{"formula": "amorphous HfO2 with 6.7 OH per nm²", "case": "reaction O-H* + Hf(MeCp)2Me(OMe) → O-Hf(MeCp)2(OMe)* + CH4 (Hf(MeCp)2Me(OMe) = methoxo(methyl)bis(methylcyclopentadienyl)hafnium) at a full inhibitor layer of acetic acid (bound by AcOH + OH* → C2H3O2* + H2O; 6.7 per nm²), less one molecule per cell,, 1.19 nm² cell", "xc": "ωB97M-V//r²SCAN+rVV10", "remark": "not checked against measurements; a lower path may exist; a spectator ligand has slipped on or left its metal; a surface atom is drawn up, over an unknown barrier; an unconfirmed saddle; one patch of a glass that a learned potential made", "saddle-point energy relative to the isolated reactants [eV]": 1.02, "transition-state energy relative to the adsorbed state [eV]": 1.90, "E_TS(inhibited) − E_TS(uninhibited), each at its best site [eV]": 1.51}
{"formula": "bare (10-10) face of beta-Si3N4", "case": "C atom (in CH3; bonded to 3 H, and to Si of the surface) of reacted AlMe2Cl (split into CH3Al (on N), CH3 (on Si) and Cl (on Si)), coverage = 0.76/nm2", "xc": "PBEsol ΔSCF on r²SCAN+rVV10 geometries", "remark": "not checked against measurements; other products may be lower", "C 1s photoelectron binding-energy shift ΔE_b, taking C bonded to 3 H and Al in gaseous AlCl(CH3)2 as zero [eV]": 0.10}
{"formula": "FeSi-type RuSi", "sg": "P213", "case": "P on Si's site", "xc": "r²SCAN", "Bader charge of the P atom in charge state +1 [e]": -0.16}
{"formula": "junction of (111)-oriented fcc rhodium with (0001)-oriented C40-phase TaSi2", "case": "stacking listed from the bottom, 3:1 coincidence supercell, up to 1.3% strain, close-packed rows aligned", "xc": "RPBE", "remark": "the same calculation in r2SCAN missed its lab check; an idealized interface", "W_ad of the Rh/TaSi2 interface with Rh below [J/m2]": 4.55}